First-principles data

compound & system & theory & remark & result \\
\hline
bare tungsten(110) & reaction C9H13O3Si* + H2 → SiPh(OMe)3 + H* at a full inhibitor layer of trimethoxy(phenyl)silane (bound by SiPh(OMe)3 → SiC9H13O3* + ½ H2; 1.3 per nm²), 10 Pa gas pressure, 1.48 nm² cell & transition-state theory on r²SCAN+rVV10 & this method missed its lab check on layers' densities and losses; some of the layer's molecules broke further as it was packed & 250 °C desorption rate constant of the gaseous product, as log10(k/s⁻¹) -17.0; decadic logarithm of the reaction probability per incident molecule at 250 °C -20.1 \\
amorphous HfO2 with 6.7 OH per nm² & reaction [C3H7O]* + HfCl4 → Cl* + [C3H7O]HfCl3 at a full inhibitor layer of isopropanol (bound by iPrOH + OH* → C3H7O* + H2O; 5.0 per nm²), 1.19 nm² cell, gas at 10 Pa & transition-state theory on rev-vdW-DF2//r²SCAN+rVV10 & not checked against measurements; from a constrained structure, not a true saddle; one patch of a glass that a learned potential made; other bonds change too; the top may be a constrained point on the way into the layer; with estimated vibrations & log10 of the net rate per site in s⁻¹ at 150 °C, for this reaction in the absence of competing ones -10.0; log10 of the net rate per site in s⁻¹ at 250 °C, for this reaction in the absence of competing ones -8.3; log10 of the net rate per site in s⁻¹ at 350 °C, for this reaction in the absence of competing ones -7.1 \\
bare copper(111) & tris(tert-butoxy)(hydroxy)silane adsorbed on a full inhibitor layer of butanethiol (bound by BuSH → C4H9S* + ½ H2; 6.1 per nm²), 10 Pa gas pressure, 1.48 nm² cell & transition-state theory on rev-vdW-DF2//r²SCAN+rVV10 & not checked against measurements; with estimated vibrations & log10(equilibrium coverage) of the molecularly adsorbed species at 250 °C, as a fraction of sites and with reactions neglected -11.6 \\
hydroxylated hexagonal La2O3(0001), with 10.0 OH per nm² & MoO2Cl2 adsorbed on a full inhibitor layer of aniline (bound by aniline + OH* → C6H6N* + H2O; 3.3 per nm²), less one molecule per cell,, 1.20 nm² cell & transition-state theory on HSE06-D3(BJ)//r²SCAN+rVV10 & not checked against measurements; the slab has a lower form; the surface has many forms, and lower ones may exist; with estimated vibrations & activation energy for molecular desorption from the Arrhenius equation at 400 °C 1.60 eV; base-10 logarithm of the rate constant for desorption of the intact molecule in s⁻¹ at 250 °C 3.0; base-10 logarithm of the rate constant for desorption of the intact molecule in s⁻¹ at 400 °C 6.4; base-10 logarithm of the rate constant for desorption of the intact molecule in s⁻¹ at 550 °C 8.6 \\
amorphous SiO2 with 4.1 OH per nm² & reaction O-H* + Ru(EtCp)2 → O-Ru(EtCp)* + EtCpH (Ru(EtCp)2 = bis(ethylcyclopentadienyl)ruthenium) at a full inhibitor layer of 1,3-diisopropylimidazol-2-ylidene (bound by IiPr + H* → C9H17N2*; 0.7 per nm²), 1.45 nm² cell, gas at 10 Pa & transition-state theory on r²SCAN+rVV10 & not checked against measurements; one patch of a glass that a learned potential made; the slab has a lower form; with estimated vibrations & log₁₀ of the Arrhenius prefactor for desorption of the gaseous reaction product, in s⁻¹, at 250 °C 18.2 \\
disordered RuO2 layer on Ru(0001), with 3.8 OH per nm² (a model of ruthenium's native oxide) & bis(ethylcyclopentadienyl)ruthenium adsorbed on a full inhibitor layer of butylphosphonic acid (bound by BuPO3H2 + OH* → PC4H10O3* + H2O; 3.8 per nm²), 1.57 nm² cell & r²SCAN+rVV10 & one patch of a glass that a learned potential made & closest H···O contact, H of the molecule to O of an inhibitor 2.17 Å; height of the precursor Ru atom above the topmost heavy atom of the undisturbed layer 0.9 Å; net QTAIM (Bader) charge of the adsorbed species 0.20 e \\
bare TiN(100) surface & bis(acetylacetonato)dicarbonylruthenium adsorbed on a full inhibitor layer of bis(dimethylamino)dimethylsilane (bound by SiMe2(NMe2)2 → SiC4H12N* + C2H6N*; 1.1 per nm²), cell footprint 1.78 nm² & r²SCAN+rVV10 & - & shortest adsorbate–surface O–Ti distance (O of the adsorbate, Ti of the surface) 2.33 Å; height of the precursor Ru atom above the topmost heavy atom of the undisturbed layer 2.1 Å; net QTAIM (Bader) charge of the adsorbed species -0.23 e \\
bare platinum(111) & reaction [C4H9O3P]H* + MoO2Cl2 → [C4H9O3P]MoO2Cl* + HCl at a full inhibitor layer of butylphosphonic acid (bound by BuPO3H2 → PC4H10O3* + ½ H2; 4.8 per nm²), 10 Pa gas pressure, 1.67 nm² cell & transition-state theory on rev-vdW-DF2//r²SCAN+rVV10 & not checked against measurements; with estimated vibrations & Arrhenius activation energy of the reaction from the adsorbed state at 400 °C 0.91 eV; log10 of the rate constant from the adsorbed state in s⁻¹ at 400 °C 6.4; decadic logarithm of the reaction probability per incident molecule at 400 °C -7.4 \\
a-Al$_2$O$_3$ at 7.2 OH nm⁻² with surface-bound O-Ru(C$_6$H$_6$)(chd·H)* from the Ru(C$_6$H$_6$)(chd) + O-H* step that moves H onto chd & reaction Ru(C6H6)(chd·H)* + H2 → RuH(C6H6)* + chd·H2, cell footprint 1.11 nm² & HSE06-D3(BJ)//r²SCAN+rVV10 & not checked against measurements; a higher saddle may lie on the way; a lower path may exist; one patch of a glass that a learned potential made; the slab has a lower form & activation energy E$_a$ referenced to the adsorbed state 0.67 eV; TS energy relative to separated reactants 0.53 eV \\
β-Si3N4(0001) with 6.0 OH and 6.0 NH per nm², carrying the product of O-H* + Ru(dmpd)2 → O-Ru(dmpd)* + Hdmpd & H2 adsorbed, 1.50 nm² cell, gas at 10 Pa & transition-state theory on rev-vdW-DF2//r²SCAN+rVV10 & not checked against measurements; the precursor's own reaction is doubtful; the slab has a lower form & log10(equilibrium coverage) of the molecularly adsorbed species at 250 °C, as a fraction of sites and with reactions neglected -9.5 \\
Mo(110) surface covered by half a monolayer of oxygen on triply coordinated sites in a (2×1) pattern & reaction Ru(EtCp)2 → C14H17Ru* + H* (by C-H scission, on the surface's metal atoms; Ru(EtCp)2 = bis(ethylcyclopentadienyl)ruthenium) at a full inhibitor layer of (dimethylamino)trimethylsilane (bound by SiMe3(NMe2) → SiC3H9* + C2H6N*; 1.1 per nm²), cell footprint 1.82 nm² & optB88-vdW//r²SCAN+rVV10 & not checked against measurements; the inhibitors move aside, over an unknown barrier & reaction energy from the separated reactants to the adsorbed products 0.03 eV \\
hydroxylated monoclinic ZrO2(-111), with 4.5 bridging OH per nm², carrying the product of O-H* + Ru(EtCp)(NC4H4) → O-Ru(EtCp)* + pyrrole & reaction Ru(EtCp)* + H2 → RuH(EtCp)* + H* (with that H on an atom that held the fragment), cell footprint 1.33 nm² & ωB97M-V//r²SCAN+rVV10 & not checked against measurements; the precursor's own reaction is doubtful & reaction energy from the separated reactants to the adsorbed products -1.13 eV \\
bare ruthenium(0001) & reaction Al(iBu)3 → C12H26Al* + H* (by C-H scission; Al(iBu)3 = triisobutylaluminium) at a full inhibitor layer of butanethiol (bound by BuSH → C4H9S* + ½ H2; 5.7 per nm²), less one molecule per cell,, cell footprint 1.57 nm² & optB88-vdW//r²SCAN+rVV10 & not checked against measurements; an unconfirmed saddle & TS energy relative to separated reactants -0.06 eV; activation energy E$_a$ referenced to the adsorbed state 1.10 eV; ΔE$_{TS}$ = E$_{TS}$(with inhibitor) − E$_{TS}$(without inhibitor), best site on each surface 2.00 eV \\
amorphous Ta2O5 with 4.7 OH per nm², carrying the product of O-H* + MoOCl4 → O-MoOCl3* + HCl & H2 adsorbed, 1.27 nm² cell & HSE06-D3(BJ)//r²SCAN+rVV10 & not checked against measurements; one patch of a glass that a learned potential made; the precursor's own reaction is doubtful; the slab has a lower form & energy change on adsorption of the intact molecule (negative if bound) -0.11 eV \\
Si$_{0.5}$Ge$_{0.5}$(100) with OH on each dimer's Si and H on its Ge, on alternate sides of the row & tetrakis(dimethylamido)hafnium adsorbed, cell footprint 1.22 nm² & transition-state theory on ωB97M-V//r²SCAN+rVV10 & not checked against measurements; one random arrangement of the alloy & base-10 logarithm of the rate constant for desorption of the intact molecule in s⁻¹ at 150 °C 10.7 \\
AlN(0001) surface (3/4 ML NH$_2$ + 1/4 ML NH$_3$ atop Al) bearing N-MoO$_2$Br* formed from N-H* and MoO$_2$Br$_2$ with release of HBr & reaction MoO2Br* + H2 → MoHOBr(OH)*, 10 Pa gas pressure, 1.00 nm² cell & transition-state theory on rev-vdW-DF2//r²SCAN+rVV10 & not checked against measurements; the adsorbed and transition states count from slightly different forms of the surface; the polar slab has an unscreened field; the precursor's own reaction is doubtful; the reference surface relaxed to a lower form; with estimated vibrations & log10 of the rate constant from the adsorbed state in s⁻¹ at 250 °C -3.2 \\
(0001) facet of wurtzite-type ZnO bearing 5.6 bridging hydroxyl (OH) groups per square nanometer & MoO2Cl2 adsorbed on a full inhibitor layer of (dimethylamino)trimethylsilane (bound by SiMe3(NMe2) + H* → SiC3H9* + C2H7N; 2.8 per nm²), less one molecule per cell,, 10 Pa gas pressure, 1.44 nm² cell & transition-state theory on rev-vdW-DF2//r²SCAN+rVV10 & not checked against measurements; the polar slab has an unscreened field; with estimated vibrations & log10(equilibrium coverage) of the molecularly adsorbed species at 400 °C, as a fraction of sites and with reactions neglected -0.3 \\
bare cubic TaN(100), distorted & full inhibitor layer of 3-hexyne (bound by hexyne → C6H9* + ½ H2), 1.54 nm² cell, 3.2 molecules per nm² & optB88-vdW//r²SCAN+rVV10 & r2SCAN+rVV10 missed its lab check on layers' densities and losses; its electronic state is in doubt & mean reaction energy per molecule -2.01 eV \\
unpassivated (010)-oriented NiSi (Pnma axes, with b the smallest lattice constant) & reaction Ru(EtCp)2 → C14H17Ru* + H* (by C-H scission; Ru(EtCp)2 = bis(ethylcyclopentadienyl)ruthenium) at a full inhibitor layer of aniline (bound by aniline → C6H6N* + H*; 2.7 per nm²), cell footprint 1.13 nm² & r²SCAN+rVV10 & not checked against measurements; the slab has a lower form & reaction energy from the separated reactants to the adsorbed products -0.85 eV \\